ScFeCo$_{4}$ (space group F$\bar{4}$3m)
functional: DFT-r2SCAN
L* value: 81
CIELAB a*: 3
CIE b*: -1
CIELAB chroma: 3